Simulation summary

crystal  space group  case  functional  result
NbWAl<sub>10</sub>  P312  -1.5% biaxial strain parallel to (0001)  MACE-MPA-0 (machine-learned potential)  strain energy per atom 6.366 meV per atom; average in-plane stress (tensile positive) -4.586 GPa
TiGeO<sub>4</sub>  Cmmm  -0.8% biaxial strain parallel to (001)  PBE  strain energy per atom 1.635 meV per atom; average in-plane stress (tensile positive) -2.844 GPa
γ-silicon nitride  Fd-3m  -0.75% biaxial strain parallel to (001)  non-SCC DFTB (tight binding)  strain energy per atom -3.001 meV per atom; average in-plane stress (tensile positive) 3.812 GPa
MnFeNi2  Cmmm  -1.2% biaxial strain in the (100) plane  MEAM (force field)  strain energy per atom 3.298 meV per atom; average in-plane stress (tensile positive) -3.840 GPa
zinc-blende ZnS  F-43m  +2% uniaxial strain along [111], other dimensions held  Stillinger-Weber (force field)  strain energy per atom 2.480 meV per atom; stress along the uniaxial loading direction (positive for tension) 1.986 GPa
YPtBi  F-43m  -4.5% biaxial strain in the (111) plane, other dimensions held  PET-OMat-S (machine-learned potential)  strain energy per atom 75.28 meV per atom; average in-plane stress (tensile positive) -11.73 GPa
Sc<sub>2</sub>TaNbO<sub>8</sub>  P2  under uniaxial strain of +1.2% in the [100] direction  MACE-MPA-0 (machine-learned potential)  strain energy per atom 0.826 meV per atom; stress along the uniaxial loading direction (positive for tension) 1.858 GPa
Bi<sub>3</sub>SbTe<sub>6</sub>  -  2D form, -1.2% uniaxial strain along the shortest lattice vector  CHGNet 0.3.0 (machine-learned potential)  strain energy per atom 0.210 meV per atom; uniaxial stress (tension positive) -0.157 N/m